trigonal Hf$_2$S$_3$Se [P3m1] was studied in MACE-MPA-0+D3(BJ) (machine-learned potential), where its lowest zone-centre optic mode frequency (negative when imaginary) equals 21.97 cm-1.